First-principles data

At the transition-state theory on PBE0-D3(BJ) on r2SCAN+rVV10 geometries level, one NH3 molecule in As2Se3 in non-crystalline form (remark: not checked against measurements; a learned potential made the glass; may hold only below about 10^4 Pa; uncertain by an order of magnitude or more; a real film may be far more permeable; in some cells one of the path's saddles is unconfirmed, so the barrier may be too low, or a lower path may be missing) shows a log10 of the permeability in mol/(m s Pa) (dilute gas, 25 °C, median over 5 cells) of -21.4.

According to transition-state theory on rev-vdW-DF2 on r2SCAN+rVV10 geometries, one H2O molecule in Hf2Si2O5N2 in non-crystalline form (remark: not checked against measurements; a learned potential made the glass; may hold only below about 10^-5 Pa; for the intact gas, which may also react with the glass; may be too low, as a cell with no path isn't counted; uncertain by an order of magnitude or more; a real film may be far more permeable; in some cells the gas reacts beyond the saddle, or a lower path may be missing) has a log10 of the permeability in mol/(m s Pa) (dilute gas, 25 °C, median over 4 cells) of -49.3.

At the transition-state theory on r2SCAN+rVV10 level, one He atom in Ta3N5 in non-crystalline form (at one cell's bottleneck, in a ring of 5 Ta and 5 N atoms, centred 1.91 Å from the nearest atom of the undisturbed glass, closest contact He to Ta 2.10 Å) (remark: not checked against measurements; a learned potential made the glass; bonds of the glass change; uncertain by an order of magnitude or more; a real film may be far more permeable) shows a log10 of the permeability in mol/(m s Pa) (that cell's, dilute gas, 25 °C) of -41.1, a log10 of the permeability in mol/(m s Pa) (that cell's, dilute gas, 200 °C) of -30.9 and a log10 of the permeability in mol/(m s Pa) (that cell's, dilute gas, 400 °C) of -25.7.

At the transition-state theory on r2SCAN+rVV10 level, one N2 molecule in amorphous Nb2O5 (at one cell's bottleneck, in a ring of 7 Nb and 7 O atoms, centred 1.93 Å from the nearest atom of the undisturbed glass, closest contact N to O 2.31 Å) (remark: not checked against measurements; a learned potential made the glass; bonds of the glass change; uncertain by an order of magnitude or more; a real film may be far more permeable) shows a log10 of the permeability in mol/(m s Pa) (that cell's, dilute gas, 25 °C) of -49.8, a log10 of the permeability in mol/(m s Pa) (that cell's, dilute gas, 200 °C) of -37.1 and a log10 of the permeability in mol/(m s Pa) (that cell's, dilute gas, 400 °C) of -30.7.